Computed values

## VSiO₃ [C2/c, no. 15], temperature: 600 K
r2SCAN+U results
cubic forces at classical thermal displacements percent of harmonic: 19
four phonon percent of heat carrying phonons scattering: 7
tunnelling percent of conductivity: 7

## Co₂B (dicobalt boride) [I4/mcm, no. 140], temperature: 600 K
r²SCAN results
cubic forces at classical thermal displacements percent of harmonic: 20
four phonon percent of heat carrying phonons scattering: 19
tunnelling percent of conductivity: 4

## GeO (germanium monoxide) [P2₁2₁2₁, no. 19], temperature: 600 K
r²SCAN results
cubic forces at classical thermal displacements percent of harmonic: 25
four phonon percent of heat carrying phonons scattering: 12
tunnelling percent of conductivity: 26

## BaNd2CoS5 [I4/mcm], at 600 K
r²SCAN results
cubic forces at classical thermal displacements percent of harmonic: 26
four phonon percent of heat carrying phonons scattering: 14
tunnelling percent of conductivity: 31

## Ba3Mo2O9 [R-3c], at 300 K
r²SCAN results
cubic forces at classical thermal displacements percent of harmonic: 16
four phonon percent of heat carrying phonons scattering: 24
tunnelling percent of conductivity: 38

## NaNiIO6 [P312], at 600 K
r²SCAN results
cubic forces at classical thermal displacements percent of harmonic: 19
four phonon percent of heat carrying phonons scattering: 18
tunnelling percent of conductivity: 5

## Cs₃W₂Cl₉ [P6₃/mmc, no. 194], temperature: 300 K
r2SCAN+U+rVV10 results
cubic forces at classical thermal displacements percent of harmonic: 23
four phonon percent of heat carrying phonons scattering: 12
tunnelling percent of conductivity: 17

## Ca5MnSe6 [C2/m], at 600 K
r2SCAN+rVV10 results
cubic forces at classical thermal displacements percent of harmonic: 26
four phonon percent of heat carrying phonons scattering: 29

## SrCa₃Se₄ [P4/mmm, no. 123], temperature: 600 K
r2SCAN+rVV10 results
cubic forces at classical thermal displacements percent of harmonic: 25
four phonon percent of heat carrying phonons scattering: 19
tunnelling percent of conductivity: 5

## SrNi₂Fe(PO₄)₃ [Imma, no. 74], temperature: 600 K
r2SCAN+U results
cubic forces at classical thermal displacements percent of harmonic: 19
four phonon percent of heat carrying phonons scattering: 12
tunnelling percent of conductivity: 21

## Au₇P₁₀I [P-31m, no. 162], temperature: 600 K
r²SCAN results
cubic forces at classical thermal displacements percent of harmonic: 23
four phonon percent of heat carrying phonons scattering: 36
tunnelling percent of conductivity: 10

## HfTeO₅ [C2/c, no. 15], temperature: 300 K
r²SCAN results
cubic forces at classical thermal displacements percent of harmonic: 12
four phonon percent of heat carrying phonons scattering: 6
tunnelling percent of conductivity: 4

## AlB12C2 [Cm], at 600 K
r²SCAN results
cubic forces at classical thermal displacements percent of harmonic: 17
four phonon percent of heat carrying phonons scattering: 5
tunnelling percent of conductivity: 5

## Cd2P3I [C2/c], at 600 K
r²SCAN results
cubic forces at classical thermal displacements percent of harmonic: 23
four phonon percent of heat carrying phonons scattering: 28
tunnelling percent of conductivity: 12

## RbPrTe₄ [P4/nbm, no. 125], temperature: 300 K
r2SCAN+rVV10 results
cubic forces at classical thermal displacements percent of harmonic: 23
four phonon percent of heat carrying phonons scattering: 7
tunnelling percent of conductivity: 9

## Ta₃B₄ [Immm, no. 71], temperature: 600 K
r²SCAN results
cubic forces at classical thermal displacements percent of harmonic: 15
four phonon percent of heat carrying phonons scattering: 5
tunnelling percent of conductivity: 1

## Mg₂SiSe₄ [I-42m, no. 121], temperature: 600 K
r2SCAN+rVV10 results
cubic forces at classical thermal displacements percent of harmonic: 25
four phonon percent of heat carrying phonons scattering: 21
tunnelling percent of conductivity: 7

## GaGeSe [R-3m, no. 166], temperature: 300 K
r2SCAN+rVV10 results
cubic forces at classical thermal displacements percent of harmonic: 16
four phonon percent of heat carrying phonons scattering: 7
tunnelling percent of conductivity: 0.00

## BaMn(CO₃)F₂ [P6₃/m, no. 176], temperature: 300 K
r2SCAN+U results
cubic forces at classical thermal displacements percent of harmonic: 15
four phonon percent of heat carrying phonons scattering: 15
tunnelling percent of conductivity: 24

## MnCu₇ [Fm-3m, no. 225], temperature: 600 K
r²SCAN results
cubic forces at classical thermal displacements percent of harmonic: 27
four phonon percent of heat carrying phonons scattering: 23

## Li₂CdSiO₄ [Pnma, no. 62], temperature: 600 K
r²SCAN results
cubic forces at classical thermal displacements percent of harmonic: 25
four phonon percent of heat carrying phonons scattering: 13
tunnelling percent of conductivity: 19

## NaCdPO₄ (sodium cadmium phosphate) [Pnma, no. 62], temperature: 300 K
r²SCAN results
cubic forces at classical thermal displacements percent of harmonic: 14
four phonon percent of heat carrying phonons scattering: 8
tunnelling percent of conductivity: 13

## In₂SbAs [P-4m2, no. 115], temperature: 300 K
r2SCAN+rVV10 results
cubic forces at classical thermal displacements percent of harmonic: 19
four phonon percent of heat carrying phonons scattering: 19
tunnelling percent of conductivity: 0.00

## InAsO4 [Pnma], at 300 K
r²SCAN results
cubic forces at classical thermal displacements percent of harmonic: 15
four phonon percent of heat carrying phonons scattering: 8
tunnelling percent of conductivity: 7